Simulation summary

r²SCAN+rVV10 predicts that Y/Nb co-substituted Pca2₁ HfO$_{2}$ (Y on 6.25% of cation sites, Nb on 6.25% of cation sites) (film orientation (001), biaxial strain 0%, alloy model: one Hf$_{28}$Y$_{2}$Nb$_{2}$O$_{64}$ SQS, domain state: single, tensor axes: 1 = long axis, 3 = P direction from the fluorite reference) (remark: not checked against measurements) has a piezoelectric constant d33,f of a clamped film (along its normal) of -3.72 pm/V.
LDA gives wurtzite Al0.67Sc0.33N with Y on 8.33% of the cation sites ((0001) film at +1% biaxial strain, one quasi-random Al28Sc16Y4N48 cell, single domain) (remark: the same calculation in r2SCAN+rVV10 missed its lab check) a piezoelectric constant d33,f of a clamped film (along its normal) of 21.79 pm/V.
PBEsol predicts that polar orthorhombic (Pca21) HfO2 with Ti on 6.25% of the cation sites ((111) film at 0% biaxial strain, one quasi-random Hf30Ti2O64 cell, single domain, axis 1 the long one and 3 along the polarization as counted from fluorite) (remark: not checked against measurements) has a piezoelectric constant d33,f of a clamped film (along its normal) of -1.27 pm/V.
PBEsol gives Ca and Hf co-doped wurtzite AlN (8.33% and 8.33% of cation sites, respectively) ((0001) thin film under +3% biaxial strain, one quasirandom Al$_{40}$Ca$_{4}$Hf$_{4}$N$_{48}$ supercell, monodomain state) (remark: the same calculation in r2SCAN+rVV10 missed its lab check) a piezoelectric constant d33,f of a clamped film (along its normal) of 14.20 pm/V.
r²SCAN+rVV10 predicts that La-doped wurtzite AlN with La on 8.33% of cation sites ((0001) thin film under 0% biaxial strain, one quasirandom Al$_{44}$La$_{4}$N$_{48}$ supercell, monodomain state) (remark: this method missed its lab check) has a piezoelectric constant d33,f of a clamped film (along its normal) of 4.46 pm/V.
LDA gives Mg and Zr co-doped wurtzite AlN (16.7% and 16.7% of cation sites, respectively) ((0001) thin film under 0% biaxial strain, one quasirandom Al$_{32}$Mg$_{8}$Zr$_{8}$N$_{48}$ supercell, monodomain state) (remark: the same calculation in r2SCAN+rVV10 missed its lab check) a piezoelectric constant d33,f of a clamped film (along its normal) of 12.12 pm/V.
PBEsol gives Hf$_{0.5}$Zr$_{0.5}$O$_{2}$:Sr (Pca2₁, 6.25% cation-site substitution, 3.12% of O sites vacant for charge balance) (film orientation (001), biaxial strain 0%, alloy model: one Hf$_{15}$Zr$_{15}$Sr$_{2}$O$_{62}$ SQS, domain state: single, tensor axes: 1 = long axis, 3 = P direction from the fluorite reference) (remark: not checked against measurements) a piezoelectric constant d33,f of a clamped film (along its normal) of -4.03 pm/V.
r²SCAN+rVV10 predicts that wurtzite Al0.75Sc0.25N with La on 16.7% of the cation sites ((0001) film at -1% biaxial strain, one quasi-random Al28Sc12La8N48 cell, single domain) (remark: this method missed its lab check) has a piezoelectric constant d33,f of a clamped film (along its normal) of 7.42 pm/V.
r2SCAN gives ZrO$_{2}$:Y (Pca2₁, 6.25% cation-site substitution, 1.56% of O sites vacant for charge balance) (film orientation (001), biaxial strain -3%, alloy model: one Zr$_{30}$Y$_{2}$O$_{63}$ SQS, domain state: single, tensor axes: 1 = long axis, 3 = P direction from the fluorite reference) (remark: not checked against measurements; functionals disagree widely) a piezoelectric constant d33,f of a clamped film (along its normal) of -0.84 pm/V.
LDA predicts that wurtzite Al0.67Sc0.33N with Ga on 16.7% of the cation sites ((0001) film at -3% biaxial strain, one quasi-random Al24Sc16Ga8N48 cell, single domain) (remark: the same calculation in r2SCAN+rVV10 missed its lab check) has a piezoelectric constant d33,f of a clamped film (along its normal) of 4.99 pm/V.
r2SCAN gives ZrO$_{2}$ in space group Pca2₁ (No. 29) ((111) film, +1% biaxial strain, single domain, axis 1 = long axis, axis 3 ∥ P (fluorite reference)) (remark: not checked against measurements) a piezoelectric constant d33,f of a clamped film (along its normal) of -2.01 pm/V.
PBEsol gives Hf$_{0.5}$Zr$_{0.5}$O$_{2}$:Gd (Pca2₁, 12.5% cation-site substitution, 3.12% of O sites vacant for charge balance) (film orientation (111), biaxial strain 0%, alloy model: one Hf$_{14}$Zr$_{14}$Gd$_{4}$O$_{62}$ SQS, domain state: single, tensor axes: 1 = long axis, 3 = P direction from the fluorite reference) (remark: not checked against measurements) a piezoelectric constant d33,f of a clamped film (along its normal) of -0.07 pm/V.
r2SCAN predicts that Ca and Si co-doped wurtzite AlN (8.33% and 8.33% of cation sites, respectively) ((0001) thin film under +3% biaxial strain, one quasirandom Al$_{40}$Ca$_{4}$Si$_{4}$N$_{48}$ supercell, monodomain state) (remark: the same calculation in r2SCAN+rVV10 missed its lab check) has a piezoelectric constant d33,f of a clamped film (along its normal) of 7.89 pm/V.
PBEsol gives wurtzite AlN with Zn on 8.33% of the cation sites and Ti on 8.33% of the cation sites ((0001) film at +1% biaxial strain, one quasi-random Al40Zn4Ti4N48 cell, single domain) (remark: the same calculation in r2SCAN+rVV10 missed its lab check) a piezoelectric constant d33,f of a clamped film (along its normal) of 7.61 pm/V.
PBEsol predicts that Hf$_{0.5}$Zr$_{0.5}$O$_{2}$:Sc (Pca2₁, 6.25% cation-site substitution, 1.56% of O sites vacant for charge balance) (film orientation (001), biaxial strain +1%, alloy model: one Hf$_{15}$Zr$_{15}$Sc$_{2}$O$_{63}$ SQS, domain state: single, tensor axes: 1 = long axis, 3 = P direction from the fluorite reference) (remark: not checked against measurements) has a piezoelectric constant d33,f of a clamped film (along its normal) of -4.34 pm/V.
r²SCAN+rVV10 gives Ca and Ti co-doped wurtzite AlN (8.33% and 8.33% of cation sites, respectively) ((0001) thin film under 0% biaxial strain, one quasirandom Al$_{40}$Ca$_{4}$Ti$_{4}$N$_{48}$ supercell, monodomain state) (remark: this method missed its lab check) a piezoelectric constant d33,f of a clamped film (along its normal) of 5.62 pm/V.